DFT-PBEsol gives orthorhombic RuPtPdNi in Pmmm a theoretical density of 14.28 g/cm3, a mean distance to the closest neighbouring atom of 2.663 Å, an a-axis length of 3.764 Å, a b lattice parameter of 3.770 Å, a unit-cell edge length c of 3.780 Å and an average of the 12 shortest interatomic distances from the Ru site of 2.667 Å.